Calculated properties

r²SCAN+rVV10 predicts that C28H16N4O2S2 [#2] has a C–H nearest-neighbor distance of 1.08 Å, a C–N nearest-neighbor distance of 1.16 Å, a C–O nearest-neighbor distance of 1.35 Å, a minimum C–C interatomic distance of 1.36 Å and a C–S nearest-neighbor distance of 1.72 Å.
DFT (r2SCAN) gives Sr2Rh12As7 [P-6] a Rh–As nearest-neighbor distance of 2.35 Å and a Sr–As nearest-neighbor distance of 3.13 Å.
DFT (r2SCAN) gives MoCoGe [Pnma] a Co–Ge nearest-neighbor distance of 2.33 Å and a Mo–Ge nearest-neighbor distance of 2.58 Å.
DFT (r2SCAN) gives Pt6Mg2B [#123] a Pt–B nearest-neighbor distance of 2.06 Å, a minimum Pt–Pt interatomic distance of 2.76 Å and a Mg–Pt nearest-neighbor distance of 2.78 Å.
r²SCAN+rVV10 gives ordered AgBr0.75Cl0.25 [#59] an Ag–Cl nearest-neighbor distance of 2.56 Å and an Ag–Br nearest-neighbor distance of 2.66 Å.
DFT (r2SCAN) predicts that MgSc2S4 [Pnma] has a Mg–S nearest-neighbor distance of 2.37 Å and a Sc–S nearest-neighbor distance of 2.52 Å.
DFT (r2SCAN) predicts that ScIr4B4 [P42/nmc] has a minimum B–B interatomic distance of 1.85 Å, an Ir–B nearest-neighbor distance of 2.19 Å and a Sc–Ir nearest-neighbor distance of 2.89 Å.
DFT (r2SCAN) gives GaCdIO6 [#163] an I–O nearest-neighbor distance of 1.89 Å, a Ga–O nearest-neighbor distance of 1.98 Å and a Cd–O nearest-neighbor distance of 2.32 Å.